r2SCAN+D3(BJ) run on AsS2 (P21), Te substituting for S (site 6 of 8), 6.25% Te finished: calculated largest energy gap near the Fermi level = 1.187 eV, calculated E_LUMO − E_HOMO = 1.187 eV
r²SCAN run on ZrPdSi (Pnma), point defect Ni_Si, 1 in 8 finished: cell parameter a = 6.617 Å, cell length b = 3.876 Å, c = 7.653 Å, mean dopant-site bond length (CN = 9) = 2.652 Å, relative change in volume per atom = -0.336 %
LDA run on Hf5ZrC4N2 (P3m1) finished: electronic DOS in a window of about ±0.4 eV centered on the Fermi energy = 0.180 states/eV per atom
TM run on chalcopyrite magnesium germanium diphosphide, point defect Mn_Ge, 1 in 8 finished: total spin moment per cell = 3.004 μB, highest spin moment of any atom = 3.003 μB
HSE03 run on copper iron tin sulphide (1 0 0) (I-42m), 13.5 Å film (remark: not the ground state) finished: highest spin moment of any atom = 3.570 μB
OFR2 run on MgZrPtPd (F-43m), point defect Cu_Mg, 1 in 8 finished: electronic DOS in a window of about ±0.4 eV centered on the Fermi energy = 0.596 states/eV per atom
rVV10 run on Hf2ZrS2Se4 (C2/m), two-dimensional (2D) nanosheet, 2 layers finished: cleaving energy = 0.39 J/m²
r2SCAN+SOC run on Ta2Ti2Cu3 (P3m1) finished: E_f = -0.03 eV atom⁻¹
r2SCAN+SOC run on alpha-elemental tin (Fd-3m), point defect Ir_Sn, 1 in 32 finished: electronic DOS in a window of about ±0.4 eV centered on the Fermi energy = 0.210 states/eV per atom
LDA run on ScNi6P4 (P-6m2), neutral point defect Ni_P (9-fold site), 33-atom cell, from the pure elements (remark: doubtful: it includes the strain energy of another functional's geometry) finished: energy of formation = 2.65 eV
GGA-PBEsol run on chalcopyrite CdSiSb2 finished: E_f = 0.09 eV atom⁻¹
GGA-PBEsol run on Pd3Cu (0001) (P63/mmc), 4.4 Å film finished: vacuum work function = 5.26 eV